Computed values

r²SCAN gives B₃Ca₅N₆ (space group Im3̄m, no. 229) a quadrupole coupling size (N) of 0.939 MHz and a highest NQR line (N) of 0.704 MHz.

r²SCAN gives Ca₂GaPd (space group P2₁/m, no. 11) a resistivity times mean free path along worst axis of 57.5 ×10⁻¹⁶ Ω m² and a spin polarisation of current of -18 %.

r2SCAN+U+rVV10 gives CsMnFeCl6 (space group P312) an electron density of states mass of 16 m_e, an effective density of conduction states at 300 K of 1.6e+21 per cm³, a distance to the next conduction band of its spin of 0.02 eV, a distance to the conduction bottom of the other spin of 3.00 eV, a hole mass of 9.5 m_e and a hole density of states mass of 10 m_e.

r²SCAN predicts that Hf₂InZn (space group I4/mmm, no. 139) has a computed band gap of 0.00 eV.